Calculated properties

## a Σ9(221) grain boundary in Mo with its roomy atom taken out
r2SCAN (our DFT code, on a learned potential's structure, mesh ang: 45) results
grain boundary segregation energy per defect: -0.571 eV
grain boundary energy: 3.644 J/m2

## a Σ9(221) grain boundary in Cu with S for its tight atom
PET-MAD (a learned potential, grain ang: 18, relaxed ang: 12) results
grain boundary segregation energy per defect: 0.19 eV
grain boundary excess volume: 0.931 Å

## vacancy-containing Cu Σ9(221) GB (host atom missing from the site with large free volume)
DFT (r2SCAN) results
grain boundary segregation energy per defect: -1.10 eV
grain boundary energy: 0.927 J/m2
grain boundary excess volume: 0.341 Å
area-specific resistance: 0.196 fΩ m²

## Σ27(115) Co GB with C_Co at the small-volume site
r2SCAN (VASP, mesh ang: 32) results
grain boundary segregation energy per defect: -0.82 eV

## S-doped W Σ3(111) grain boundary (tight substitutional site, 2-fold cell)
r2SCAN (VASP, on a learned potential's structure, cutoff ev: 450, mesh ang: 32, semicore: True) results
grain boundary segregation energy per defect: -2.36 eV

## O-decorated (11$\bar{2}$1) grain boundary of Ru (interstitial site no. 1)
r2SCAN (our DFT code, on a learned potential's structure, grain ang: 13, mesh ang: 32, relaxed ang: 9) results
grain boundary segregation energy per defect: -0.74 eV
grain boundary energy: 0.45 J/m2

## Σ13(510) molybdenum grain boundary with sulfur replacing the host atom at the large-volume site
LDA (VASP, on a learned potential's structure, mesh ang: 32) results
grain boundary segregation energy per defect: -0.53 eV
grain boundary energy: 1.58 J/m2

## a (10-13) grain boundary in Ru with S in hole 1 and S for its roomy atom
DFT (r2SCAN) results
grain boundary segregation energy per defect: -1.56 eV
grain boundary energy: -1.44 J/m2
grain boundary excess volume: 1.31 Å
area-specific resistance: 0.707 fΩ m²